r²SCAN molecular dynamics gives the recoil ejection of ZnCl from the surface of a-InGaZnO$_4$, initially bare, after adding HCl at 6.0 nm⁻² (single-trajectory MD, 4.814 eV recoil of the whole ZnCl group along the outward surface normal, 1 Zn-O and 2 Zn-Cl bonds to the surface, Zn 1.76 Å below the highest atom, 1.16 nm² cell, 0 K, departing fragment including ligands taken along by the kicked atoms and excluding any that broke off) (remark: may be off, as the trajectory didn't conserve energy well; a learned potential made the glass) a backward pull on the departing fragment at 17.8 fs of 1.47 eV/Å, a backward pull on the departing fragment at 35.8 fs of 1.32 eV/Å, a backward pull on the departing fragment at 55.3 fs of 1.33 eV/Å, a backward pull on the departing fragment at 79.3 fs of 1.56 eV/Å, a backward pull on the departing fragment at 106.3 fs of 1.25 eV/Å and a backward pull on the departing fragment at 139.3 fs of 0.77 eV/Å.

ωB97X-D3(BJ) predicts that the gas-phase abstraction IrH(CO)4 + O → Ir(CO)4 + OH has an entropy of activation at 298 K and 1 bar relative to the separated reactants on the triplet path of -104.5 J/(mol K) and a zero-point vibrational energy (ZPVE) contribution to the enthalpy of activation from the isolated reactants on the triplet surface of -3.5 kJ/mol.

r²SCAN+rVV10 gives the etch step *Zr + *OH + HF(g) + NH3(g) → *Zr-F + H2O(g) + NH3(g) (HF turning OH into H2O, with NH3 as the proton's relay) on m-ZrO$_2$(001) with a bridging OH density of 7.5 nm⁻² (1.07 nm² surface cell) a length of the newly formed Zr–F bond in the product of 2.36 angstrom.

DD-r²SCAN predicts that a silicon self-interstitial next to substitutional aluminum ($\mathrm{Si_{i}}$–$\mathrm{Al_{Si}}$) in silicon-I (M$_{tot}$ = 1 μ_B at q = +2, M$_{tot}$ = 0 μ_B at q = +1) (remark: it has rearranged away from the named sites) has a (2+/+) double donor level above the valence band of 0.20 eV and a (2+/+) double donor level below the conduction band of 0.94 eV.

PW6B95-D3(BJ)//ωB97X-D3(BJ) gives the gas-phase oxidative addition RhCl3 + CH4 → RhH(CH3)Cl3 (remark: the same calculation in ωB97M-V missed its lab check on transition metals' reaction enthalpies; a ground state's spin is unsure; a species has a lower, rearranged form; a species is a high-lying triplet, not what would really form) a reaction enthalpy ΔH$_r$ (298 K) of 100.1 kJ/mol.

HSE06 hybrid DFT predicts that hydrogen at an interstitial site next to yttrium on the hafnium site ($\mathrm{H_{i}}$–$\mathrm{Y_{Hf}}$) in polar orthorhombic hafnium oxide in No. 29 (charge +1, spin 1/2, about C1 symmetry, nucleus: Hf with 7 O at 2.05 to 2.22 Å, 2.15 Å from the atom with the most spin) (remark: the electron may be partly the host's own; the isotropic part lacks core polarization) has a ¹⁷⁷Hf HFC principal value A$_{ii}$ (lowest in magnitude) of -20.1 MHz, a ¹⁷⁷Hf principal hyperfine coupling constant (middle by magnitude) of -21.6 MHz and a hafnium-177 hyperfine interaction tensor eigenvalue farthest from zero of -22.9 MHz.

r²SCAN+rVV10 predicts that the removal of one surface atom as Rh(g) on Br-adsorbed Rh(111) (θ = 5.4 Br/nm², initially adsorbate-free surface) (0.75 nm² surface cell) (remark: not checked against measurements; an upper bound; r2SCAN+rVV10's magnetism here may be an artefact) has a lowest removal energy found among the sites, with any ligands supplied by the surface of 6.76 eV.

HSE06 hybrid DFT predicts that H_ad–Y_W complex, free-standing 2H-phase WS$_2$ single layer (remark: the same atoms are lower as another defect; such sites, shapes and spins missed their lab check) has a shortest Y–S bond length, charge state +1 of 2.58 angstrom, a q$_{Bader}$(Y), charge state +1 of 1.78 e, a shortest H–S bond length, charge state +1 of 1.35 angstrom, a height of the H atom above the outermost atomic plane (q = +1) of 1.23 angstrom, a q$_{Bader}$(H), charge state +1 of 0.10 e and a shortest Y–S bond length, charge state 0 of 2.57 angstrom.

harmonic transition-state theory on optB88-vdW//rev-vdW-DF2 predicts that the reaction Si2H6* → SiH3SiH2* + H* on Si-terminated TaSi2(10-12) precovered with 6.5 I per nm² (1.53 nm² cell) (remark: the same calculation in rev-vdW-DF2 missed its lab check on clean surfaces' barriers; the surface itself rearranges; an adsorbed state may be short-lived; the layer rearranges into a higher form than its reference, and a lower one may exist; the search may have missed a lower arrangement of the layer) has a log₁₀ of the forward rate constant k$_f$ (s⁻¹) at 200 °C of -3.6, a log₁₀ of the forward rate constant k$_f$ (s⁻¹) at 300 °C of -1.2, a log₁₀ of the forward rate constant k$_f$ (s⁻¹) at 400 °C of 0.5 and a lg(k$_{rev}$/s⁻¹) at 300 °C, site-normalised, unit coverages of 9.4.

r²SCAN+rVV10 predicts that a wurtzite AlN(0001) capacitor with short-circuited Pt(111) electrodes (8 cation planes thick, fcc Pt strained to fit the film, abrupt single-domain model, with 1 N removed and 1 O added for each outermost cation at its top interface, polarized toward the top interface, at the interface that the polarization points away from) (remark: not checked against measurements; an electrode reconstructed) has an interfacial N–Pt contact density (N in the film, Pt in the electrode) of 12.0 per nm², a length of the shortest contact between nitrogen in the film and platinum in the electrode of 2.18 angstrom, a mean contact distance between the film's nitrogen and the electrode's platinum atoms of 2.18 angstrom, an interfacial Al–Pt contact density (Al in the film, Pt in the electrode) of 28.0 per nm², a length of the shortest contact between aluminum in the film and platinum in the electrode of 2.75 angstrom and a mean contact distance between the film's aluminum and the electrode's platinum atoms of 2.98 angstrom.

r2SCAN meta-GGA gives P_Sc at the Al$_3$Sc(111)//Ru(0001) CSL interface (most favourable solute site, one atom per 0.87 nm² of interface, 3:13 surface-cell matching, twisted by 16.1°, Ru lattice strained 2.7% and 2.7%) (remark: an idealized interface, with no sites tried inside the Ru) a r$_{min}$(P–Ru) measured from the solute of 2.23 angstrom, a r$_{min}$(P–Al) measured from the solute of 2.42 angstrom, a q$_{Bader}$ of the P solute of -1.18 e and a Voronoi volume of the P solute of 14.7 Å³.

HSE06 at r²SCAN's lattice predicts that B on Ga's site next to P on N's site in wurtzite GaN in P63mc (charge 0, Cs symmetry) has a mean B–N distance (defect B to 3 N neighbours) of 1.639 angstrom.

r²SCAN on r²SCAN+rVV10 geometries gives a surface Ru atom (bonded to H and 9 Ru; level with the adsorbate-free surface's top heavy atom) beside intact adsorbed Zr(NEtMe)4 on bare Ru(0001) (coverage 0.63 per nm²) an initial-state Bader charge of Ru (no core hole) of -0.01 e and a final-state Bader charge of Ru, including the core-hole charge of -0.28 e.

r²SCAN+rVV10 predicts that the reaction O-MoCl4* + H2O2 → O-MoCl3(OOH)* + HCl (co-reactant's ligand exchange; following O-H* + MoCl5 → O-MoCl4* + HCl; the grafted Mo is bonded to one O of the surface) on SiO$_2$(101) surface (α-cristobalite) bearing 4.9 OH/nm² as single silanols (1.63 nm² surface cell) (remark: not checked against measurements; other bonds change too) has a reaction energy from separated reactants to separated products of -0.05 eV, a reaction energy from separated reactants to adsorbed products, before desorption of -0.59 eV and a ΔE$_{des}$ of the gaseous product of 0.54 eV.

harmonic transition-state theory on r²SCAN+rVV10//rev-vdW-DF2 gives *CH$_3$NH$_2$ → *CH$_3$NH + *H on the Si/Ti-terminated Ti$_5$Si$_3$(0001) facet (remark: the same calculation in rev-vdW-DF2 missed its lab check on barriers; run without spin, with rev-vdW-DF2's change with spin added; the program warned about an electronic state) a log₁₀ of the forward rate constant k$_f$ (s⁻¹) at 200 °C of 6.8, a log₁₀ of the forward rate constant k$_f$ (s⁻¹) at 300 °C of 7.8, a log₁₀ of the forward rate constant k$_f$ (s⁻¹) at 400 °C of 8.5, a lg(k$_{rev}$/s⁻¹) at 300 °C, site-normalised, unit coverages of -9.1 and a reactive sticking coefficient at 300 °C (log10) of 0.0.

r2SCAN meta-GGA gives yttrium on the aluminum site ($\mathrm{Y_{Al}}$) in V$_2$AlC (vanadium aluminum carbide) in No. 194 a μ(Y) of 0 μB, an Ω$_{rel}$ of 12.5 Å³, a minimum Y-V distance of 2.81 angstrom and a minimum Y-Al distance of 2.95 angstrom.

PBEsol on r²SCAN+rVV10 geometries predicts that a free-standing (001) film of 6 cation layers cut from monoclinic (P21/c) HfO2 (2×1 cell, bare, doped with 1 Ba for Hf and 1 O vacancy per 53 Å² cell, dopants in the middle layers) (remark: not checked against measurements) has a Ba incorporation energy per Ba (rock-salt BaO in, monoclinic HfO$_2$ out) of 2.067 eV per Ba and a vacuum-level step change abs(ΔE$_{vac}$(doped) − ΔE$_{vac}$(undoped)) of 0.11 eV.

LAK on r²SCAN geometries gives an O atom (bonded to 3 In and 1 Ga; 2.72 Å from the defect) at an O vacancy holding two H (charge 0; as two H on metals; the missing O was bonded to 1 In, 1 Ga and 1 Zn; nearest metals Ga at 1.7 Å, Zn at 2.1 Å, In at 2.2 Å, Zn at 3.4 Å and Ga at 3.5 Å) in amorphous In-Ga-Zn-O (In:Ga:Zn = 2:1:2) (remark: such values missed their lab check; a learned potential made the glass) a ¹⁷O quadrupolar coupling constant C_Q of 2.51 MHz.

GGA-PBEsol predicts that B diffusion along the coherent interface of W(001) with TiN(001) (near-coincidence 1:1 cell, rotated through 0°, TiN layer under 5.9% and 5.9% in-plane strain) (remark: the same calculation in r2SCAN missed its lab check; an idealized interface) has a Q along [010] (formation + migration) of 2.24 eV, a Q along [$\bar{1}$00] (formation + migration) of 2.24 eV, a minimum activation energy over directions, referenced to bulk diffusion of 0.64 eV and an effective boundary activation energy with segregation, Q$_{gb}$ + E$_{seg}$, minus the bulk activation energy (lowest-Q direction) of -0.93 eV.

HSE06 ΔSCF predicts that a Ga atom (bonded to 4 O at 1.80 to 1.89 Å; 1.2 Å from the defect's centre; 0.8 Å into the amorphous InGaZnO4 from the interface) at an O vacancy with added 2 H (charge +4; 1.9 Å into the amorphous InGaZnO4 from the interface) in a stack of amorphous Al2O3 on amorphous InGaZnO4 (remark: atoms' shifts narrowly missed their lab check; one small model of the interface; includes a wider rearrangement of the stack; atoms move off their sites; the passivant doesn't stay bonded at the defect) has a Ga 2p BE shift (reference: mean peak position inside the amorphous InGaZnO$_4$, defect absent) of 1.84 eV.

PBEsol on HSE06 geometries gives titanium on the silicon site next to nitrogen on the carbon site ($\mathrm{Ti_{Si}}$–$\mathrm{N_{C}}$) in 4H-silicon carbide in No. 186 (4H polytype, charge 0, spin 1/2, on the hexagonal site of C and the quasi-cubic site of Si, about Cs symmetry, nucleus: Si with 4 C at 1.83 to 1.90 Å, 3.11 Å from the atom with the most spin, mean of 2 alike) (remark: rough, as it's sensitive to the k-mesh; the isotropic part lacks core polarization) an A$_{iso}$(²⁹Si) of -46.5 MHz and a ²⁹Si anisotropic HFCC A$_{aniso}$ (A∥ = A$_{iso}$ + 2A_aniso) of -1.44 MHz.

rev-vdW-DF2 gives adsorbed HfI$_4$ on the silicon-terminated (210) surface of HfSi (indexed with b < c < a) (remark: this method missed its lab check) an adsorption energy E$_{ads}$ (negative = bound) of -3.42 eV and a formation energy (reference species: Hf(s), HI(g), H$_2$(g)) of -8.39 eV.

r2SCAN meta-GGA gives a Zn atom (bonded to 4 O; 3.61 Å from the defect) at interstitial H (charge -1; as H on metal; nearest metals In at 1.9 Å, In at 1.9 Å, In at 3.2 Å, In at 3.2 Å and In at 3.5 Å) in amorphous In-Zn-O with In:Zn = 5:1 (remark: such values missed their lab check; a learned potential made the glass; usually not the lowest form at this charge; includes a lasting rearrangement of the glass; the sign means little, as η is near 1) a ⁶⁷Zn quadrupolar coupling constant C_Q of -16.7 MHz and an asymmetry parameter η of the electric field gradient tensor of 0.92.

DD-PBE0 on r²SCAN geometries predicts that indium interstitial in hydrogenated SiCN glass, 21 at.% hydrogen (charge state q = +3, electron chemical potential at midgap, average over the cells' most stable sites) (remark: not checked against measurements; the glass is a bond-switching model; the guest binds to a flaw of the glass in some cells; the glass settled further in some cells) has a solution energy referenced to the isolated In atom of 1.43 eV.

r²SCAN on r²SCAN+rVV10 geometries predicts that a surface O atom (bonded to H and In, and to In of the adsorbate; 0.7 Å above the adsorbate-free surface's top heavy atom) beside the adsorbed product of the step O-H* + InMe3 → O-InMe2* + CH4 on hydroxylated bixbyite In$_2$O$_3$(111) surface with 3.4 bridging OH groups per nm² (adsorbate coverage of 0.56 per nm²) (remark: the product may have lower forms) has an initial-state Bader charge of O (no core hole) of -1.30 e and a final-state Bader charge of O, including the core-hole charge of -0.80 e.

r²SCAN with HSE06 band edges predicts that tantalum on the zinc site ($\mathrm{Ta_{Zn}}$) in zinc-blende ZnS (remark: spin-orbit coupling matters here, and is left out; less sure for a partly filled d or f shell; the host's gap may be too narrow) has a (2+/+) double donor level above the valence band of 1.24 eV, a (2+/+) double donor level below the conduction band of 2.14 eV, a (+/0) donor level above the valence band of 2.98 eV and a (+/0) donor level below the conduction band of 0.39 eV.

r2SCAN meta-GGA predicts that a Ga atom (bonded to 4 O; to 5 O without the defect; 2.51 Å from the defect) at an O vacancy with one H 2.8 Å away (charge -1; as H on metal; the missing O was bonded to 3 Ga; the metals nearest to the vacant site are Ga at 1.5 Å, Ga at 1.6 Å, Ga at 2.5 Å, Zn at 3.3 Å and Zn at 3.7 Å) in amorphous Ga-Zn oxide (Ga:Zn = 1:2) (remark: not checked against measurements; a learned potential made the glass; metals trap two of the electrons, and in HSE06 such forms are almost never as stable as charge +1; without the cell's charged background, about 0.2 eV higher per unit of positive charge; with the core hole its sign may differ) has an initial-state contribution to the Ga 1s binding energy shift from the average over Ga atoms in the defect-free film of 0.43 eV and a change in the atom's initial-state Ga 1s binding energy on introducing the defect of -0.01 eV.

B3LYP-D4/C-PCM with 12 explicit outer waters gives aqueous [Hg(C2H7NO)2]²⁺ (roughly seesaw, singlet, ligand bound by 2 alcohol OH and 2 amine N, protonated at coordinated alcohol O ×2; ligand, in any protonation state: ethanolamine) an average Hg–N(amine) bond length of 2.107 angstrom, a mean bond length from Hg to the ligand's alcohol OH of 2.702 angstrom, a no. of H-bonds donated to outer H₂O of 6 and a number of hydrogen bonds accepted from outer-sphere water molecules of 2.

r2SCAN meta-GGA predicts that an extra Co atom in amorphous MgSiO3 (charge +3, Fermi level at mid-gap, mean over cells' lowest sites) (remark: not checked against measurements; a learned potential made the glass) has a solution energy with respect to elemental bulk Co of 3.97 eV and a solution energy referenced to the isolated Co atom of -0.65 eV.

optB86b-vdW on r²SCAN geometries gives vacancy-assisted yttrium migration in Ni$_2$Al$_3$ in No. 164 (Al-site species + V_Al pair, chemical-potential range cut off by elemental precipitation or spontaneous vacancies, stability against other compounds not imposed) (remark: the same calculation in r2SCAN missed its lab check; diffusion in real samples may be far faster) an activation energy of diffusion with equilibrium vacancies, Ni-rich of 2.31 eV and an activation energy of diffusion with equilibrium vacancies, Al-rich of 3.34 eV.

r²SCAN+rVV10 predicts that the removal of one surface atom as W(g) on slab of W(110) with preadsorbed O (0.50 ML, 2×1 pattern, threefold hollow positions) and 7.1 F atoms subsequently adsorbed per nm² (1.13 nm² surface cell) (remark: not checked against measurements; a rebuilt layer, which a real surface needn't reach; an upper bound) has a lowest removal energy found among the sites, with any ligands supplied by the surface of 7.94 eV.

LAK on r²SCAN geometries predicts that Ge (Fd-3m) with Be on 0.781% of the Ge sites (3.4×10²⁰ cm⁻³) (periodic array of neutral dopants, at the undoped r2SCAN lattice, no spin-orbit coupling, conduction band edge taken at L) (remark: not checked against measurements) has a scattering potential of the dopant for valence band holes (product of cell volume and r.m.s. matrix element, wave vector change 0.48 Å⁻¹, 0.28 eV from the band edge) of 73 eV Å³.